Simulation summary

amorphous InGaZnO4 (cooled at 270 K/ps), O atom (bonded to 2 In and 1 Ga at 1.86 to 2.15 Å), defect-free, quenched sample 1; HSE06 on r2SCAN geometries (remark: such values missed their lab check; a learned potential made the glass); oxygen-17 quadrupolar coupling C_Q: 3.97 MHz